Simulation summary

- orthorhombic La3MoO7 [Pmn21]: r²SCAN+U electron density of states mass 5.1 m_e, effective density of conduction states at 300 K 2.9e+20 per cm³, distance to the next conduction band of its spin 0.00 eV, distance to the conduction bottom of the other spin 0.43 eV, hole mass 4.7 m_e, hole density of states mass 2.5 m_e
- tetragonal Pd4Ag3Sb [I4/mmm]: r²SCAN formation energy -0.2 eV per atom
- Pb4CdTe5 [I4/mmm]: HSE06 theoretical least direct gap 1.33 eV, theoretical band gap with spin-orbit coupling 0.36 eV, theoretical least direct gap with spin-orbit coupling 0.43 eV
- tetragonal Na2CdGeS4 [I-4]: HSE06 theoretical band gap 3.4 eV
- hexagonal HfTiSbAs [P63mc]: r²SCAN nearest neighbours (Ti–As) 2.56 Å, nearest neighbours (Hf–As) 2.65 Å, nearest neighbours (Ti–Sb) 2.83 Å
- orthorhombic LiVO2(TeO3) [P212121]: r²SCAN nearest neighbours (V–O) 1.64 Å, nearest neighbours (Te–O) 1.86 Å, nearest neighbours (Li–O) 1.94 Å
- trigonal La2GeAt2 [P-3m1]: r²SCAN shifted to the HSE06 gap+SOC refractive index at long wavelengths 3.47, electronic permittivity 12.0, refractive index at 589 nm 2.44, birefringence at long wavelengths 0.696, birefringence at 589 nm 0.786, onset of direct absorption at 1 per μm 0.67 eV
- ScCuAuZn [F-43m]: r²SCAN states at Fermi level with spin-orbit coupling 0.48 per eV per atom